Within r2SCAN, an O atom (bonded to 2 Ga and 1 Zn; 2.92 Å from the defect) at an O vacancy (charge +2; the missing O was bonded to 2 Ga and 1 Zn; nearest metals Ga at 2.0 Å, Ga at 2.4 Å, Zn at 2.7 Å, Ga at 3.5 Å and Ga at 3.7 Å) in amorphous gallium-zinc oxide (1:1 Ga:Zn) (remark: such values missed their lab check; a learned potential made the glass) is found to have a nuclear quadrupole coupling constant C_Q of ¹⁷O of 4.81 MHz and a quadrupolar asymmetry of 0.11.

Within rev-vdW-DF2 with HSE06 band edges, Cl in an interstitial position in ordered Ga$_{0.875}$Al$_{0.125}$As (#216) (ordered structure, atoms exchanged with the bulk elements) (remark: a lower state may be missing; not checked against measurements) is found to have a defect formation enthalpy with the Fermi energy at midgap of 1.41 eV and a ground-state defect charge for E$_{F}$ − E$_{V}$ = E$_{g}$/2 of 1 e.

Within ωB97M-V/SMD//B3LYP-D4, the aqueous cleavage of the Ge-O bond of Ge(OH)3-OGe(OH)3 (a cluster model of GeO2) by HF2⁻ (no further explicit waters, etchant at 1 mol/L, associative path) (remark: this method missed its lab check; with so few waters the separated reactants lie too high, so the etchant seems too reactive) is found to have a Gibbs free energy of the reactant complex relative to the separated reactants at 25 °C of -19.8 kJ mol⁻¹, a Gibbs energy of activation Δ‡G for TS1 measured from the isolated reactants (formation of the Ge-F bond, 25 °C) of -7.8 kJ mol⁻¹, a Gibbs free energy of the intermediate (adduct) relative to the separated reactants at 25 °C of -16.6 kJ mol⁻¹ and a product-complex free energy at 25 °C, referenced to the free reactants of -42.9 kJ mol⁻¹.

Within rev-vdW-DF2, the reaction TiI4(g) + Si2Cl6(g) + 5 H2(g) → TiSi2(s) + 6 HCl(g) + 4 HI(g) (remark: this method missed its lab check, putting depositions too far uphill) is found to have a reaction energy without zero-point or thermal corrections of 7.15 eV, a Gibbs reaction energy at 200 °C, all gases at 1 bar each of 4.89 eV, a Gibbs reaction energy at 300 °C, all gases at 1 bar each of 4.44 eV and a Gibbs reaction energy at 400 °C, all gases at 1 bar each of 4.01 eV.

Within TASK on r2SCAN+rVV10 geometries, ferroelectric orthorhombic (Pca2_1) Hf$_{0.5}$Zr$_{0.5}$O$_{2}$(111) sandwiched between short-circuited Pt(111) electrodes (6 cation planes thick, ordered alloy, fcc Pt strained to fit the film, abrupt single-domain model, polarization counted from cubic fluorite, with Ta in place of all the outermost cations and 1/2 O added for each outermost cation at its top interface, at the top electrode) (remark: the same calculation in r2SCAN+rVV10 missed its lab check; an electrode reconstructed; includes any change in the interface's bonding) is found to have an electron barrier with polarization pointing away from the electrode minus that with it pointing toward the electrode of -0.29 eV.

Within r2SCAN, aluminum arsenide (#216) (relaxed [111] tensile loading at a fixed hydrostatic pressure of 4 GPa, with the pressurized crystal as the stress and strain reference) is found to have a relative change in volume ΔV/V$_{0}$ under 1% tensile strain of 0.6 %, a relative change in volume ΔV/V$_{0}$ under 2.5% tensile strain of 1.4 %, a relative change in volume ΔV/V$_{0}$ under 5% tensile strain of 2.8 %, a relative change in volume ΔV/V$_{0}$ under 7.5% tensile strain of 4.4 %, a relative change in volume ΔV/V$_{0}$ under 10% tensile strain of 6.0 % and a relative change in volume ΔV/V$_{0}$ under 12.5% tensile strain of 7.8 %.

Within PBEsol ΔSCF on HSE06 geometries, an O atom (bonded to 1 H at 1.00 Å, 2 Zn at 2.04 to 2.05 Å and 1 In at 2.14 Å; bonded to the added H; 2.2 Å into the amorphous InGaZn4O7 from the interface) at an O vacancy with added 2 H (charge +4; 2.0 Å into the amorphous InGaZn4O7 from the interface) in a stack of amorphous HfO2 on amorphous InGaZn4O7 (remark: atoms' shifts narrowly missed their lab check; one small model of the interface; includes a wider rearrangement of the stack; the passivant doesn't stay bonded at the defect) is found to have an O 1s BE shift vs. the same atom without the defect of 2.20 eV, an initial-state part of the defect-induced O 1s BE shift (same atom, with vs. without the defect) of 1.50 eV and a final-state relaxation contribution to the O 1s BE shift vs. the same atom with no defect of 0.70 eV.

Vacancy-assisted Ta migration in niobium monocarbide (#225) (replacing niobium, with a niobium-site vacancy as its partner) was studied in r2SCAN (remark: this method missed its lab check), where its activation energy for diffusion with a frozen-in vacancy concentration equals 5.12 eV.